Computed values

formula	symmetry	case	functional	remark	¹⁷O A_iso [MHz]	anisotropic part b of the ¹⁷O hyperfine interaction (A∥ = a_iso + 2b) [MHz]	¹⁷O nuclear quadrupole coupling e²Qq/h [MHz]	quadrupolar asymmetry parameter ηQ	spin density integrated over the atom's Voronoi cell [electrons]	PAW-sphere s spin population of the atom [electrons]
monoclinic HfO2	P21/c	C on O's site next to W on Hf's site, charge +1, spin 1/2, on the O site with 4 Hf at a mean 2.20 Å, about C1 symmetry, nucleus: O with 3 Hf at 2.15 to 2.27 Å, 1 W at 2.20 Å, 1 C at 2.44 Å and 1 O at 2.44 Å, 2.44 Å from the atom with the most spin	HSE06	this charge is never the stable one	-44.0	-15.7	-2.84	0.46	0.095	0.006